DFT results

Q: What does DFT (r2SCAN) give for Ca3MgIn (Cmcm)?
A: The permittivity at 633 nm (ε1) is -6.8 and the permittivity at 633 nm (ε2) is 8.3.